First-principles data

crystal, method, bulk modulus [GPa], observed
fcc copper, GFN1-xTB (tight binding), 72, bulk modulus 137 GPa (fcc)